Calculated properties

[DFT (r2SCAN)] B2 FeRh (Pm-3m): magnetization M = 2.20 μB/atom; vs measured: saturation moment per atom 1.85 μB (CsCl-type, polycrystal, 52.0 at.% Rh; high-temperature ferromagnetic phase, extrapolated to 0 K, magnetization)
[DFT (PBEsol)] GeSi5 (C2/m), +1.2% biaxial strain in the (100) plane: first-shell Ge bond distance (max.) = 2.423 Å, strain along the (100) plane normal = -0.823 %
[GW (G₀W₀@PBE)] SrTiO3 (Amm2), ε = +1.6% along [100], all other strain components zero: calculated energy gap = 3.37 eV; vs measured: unstrained SrTiO3 (Pm-3m): band gap 3.2 eV (298 K)
[DFT (PBEsol)] 14H-SiC, ε = +1.6% along [1-100], all other strain components zero: elastic strain energy = 3.950 meV per atom, uniaxial stress σ (positive in tension) = 7.647 GPa
[DFT (PBEsol)] ScAlO3 (C2/m), -0.75% biaxial strain in the (001) plane: hole eff. mass (directional harmonic avg.) = 2.086 m0
[LDA+SOC] GaBNAs (P3m1), at 1 GPa: calculated energy gap = 0.00 eV
[PBE+U] La2Cr2O7 (Cc): enthalpy of formation = -2.88 eV atom⁻¹
[r2SCAN+D3(BJ)] InCuO (Cmme): mean atomic volume = 17.1 Å^3/atom